DFT results

The (110) surface of Ru5Pt4 [I4/mmm] (11.5 Å film) was studied in DFT-PBEsol, where its density of states within about 0.2 eV of the Fermi level equals 1.000 states/eV per atom.
Within GAM, Sc4HfN5(010) [No. 71] (thickness t = 6.7 Å) is found to have a density of states within about 0.2 eV of the Fermi level of 0.181 states/eV per atom.
Nb2WSi2 [No. 127] was studied in rVV10, where its density of states within about 0.2 eV of the Fermi level equals 0.567 states/eV per atom.
Within DFT-HSE06, Ti4MoC4(001) [No. 87] (thickness t = 8.6 Å) is found to have a density of states within about 0.2 eV of the Fermi level of 0.187 states/eV per atom.
A (101) thin film of WSi (~11 Å thick) was studied in DFT-r2SCAN, where its density of states within about 0.2 eV of the Fermi level equals 0.301 states/eV per atom.
The (101) surface of Ti2Ta2NbRu5 [P4/mmm] (12.0 Å film) was studied in DFT-HSE06, where its density of states within about 0.2 eV of the Fermi level equals 0.451 states/eV per atom.
IrCo4Al5(100) [No. 65] (thickness t = 8.1 Å) was studied in DFT (LDA), where its density of states within about 0.2 eV of the Fermi level equals 0.750 states/eV per atom.
Y3Cu(110) [No. 123] (thickness t = 7.3 Å) was studied in DFT-PBEsol, where its density of states within about 0.2 eV of the Fermi level equals 1.513 states/eV per atom.
The (11-20) surface of Y2PTe [P63/mmc] (8.1 Å film) was studied in DFT-r2SCAN, where its density of states within about 0.2 eV of the Fermi level equals 0.488 states/eV per atom.
Within HSE03, a nanosheet of ordered Hf0.5Zr0.25Ti0.25Te2 [No. 12] (number of layers: 2) is found to have a density of states within about 0.2 eV of the Fermi level of 0.196 states/eV per atom.
Sc3RhGaAl2Sn2 [No. 38] was studied in r2SCAN+rVV10, where its density of states within about 0.2 eV of the Fermi level equals 0.311 states/eV per atom.
Within DFT-HSE06, a (11-20) thin film of Ba2MgAu6Al (approximately 10 Å thick, indexed in the ordered unit cell, with Ag on the outermost Au sites) is found to have a density of states within about 0.2 eV of the Fermi level of 0.386 states/eV per atom.
Within rev-vdW-DF2, La2RhAs2(11-20) [No. 194] (thickness t = 8.5 Å) is found to have a density of states within about 0.2 eV of the Fermi level of 0.711 states/eV per atom.
Within DFT-PBEsol, Ba2Au2Sn [No. 71] is found to have a density of states within about 0.2 eV of the Fermi level of 0.337 states/eV per atom.
Within DFT-r2SCAN, a sheet of VPtSe3Te [Pm] (1 layer) is found to have a density of states within about 0.2 eV of the Fermi level of 0.069 states/eV per atom, a spin polarisation near the Fermi level of 4.79 % and a largest spin moment on one atom of 1.369 μB.
Bi2AsSe(11-20) [No. 166] (thickness t = 10.2 Å) was studied in DFT-HSE06, where its density of states within about 0.2 eV of the Fermi level equals 0.168 states/eV per atom.
MnGeTe3 [R-3] was studied in DFT-HSE06, where its density of states within about 0.2 eV of the Fermi level equals 0.312 states/eV per atom, its spin polarisation near the Fermi level equals 99.99 % and its largest spin moment on one atom equals 4.436 μB.
Within DFT-PBEsol, ordered LaP0.8Sb0.2(100) [No. 12] (thickness t = 6.2 Å) is found to have a density of states within about 0.2 eV of the Fermi level of 0.651 states/eV per atom.
Within vdW-DF, PtNi6Zn2(100) [No. 12] (thickness t = 11.3 Å) is found to have a density of states within about 0.2 eV of the Fermi level of 1.264 states/eV per atom, a spin polarisation near the Fermi level of -59.58 % and a largest spin moment on one atom of 0.652 μB.
Within r2SCAN+SOC, Ag3Br2Cl2(110) [No. 2] (thickness t = 9.2 Å) is found to have a density of states within about 0.2 eV of the Fermi level of 0.365 states/eV per atom.
Au4Cu(101) [No. 139] (thickness t = 11.3 Å) was studied in DFT (LDA), where its density of states within about 0.2 eV of the Fermi level equals 0.291 states/eV per atom.
Within HSEsol, a (10-10) film of Y2RhGa3 (about 14 Å thick (on the ordered crystal's own axes), with Pb for the outermost Ga) is found to have a density of states within about 0.2 eV of the Fermi level of 0.310 states/eV per atom.
MgPd2Ga [No. 225] was studied in DFT-PBEsol, where its density of states within about 0.2 eV of the Fermi level equals 0.394 states/eV per atom and its mean Fermi velocity equals 8.652 10⁵ m/s.
Within rev-vdW-DF2, HfPdAgAl [No. 216] is found to have a density of states within about 0.2 eV of the Fermi level of 0.397 states/eV per atom and a mean Fermi velocity of 5.180 10⁵ m/s.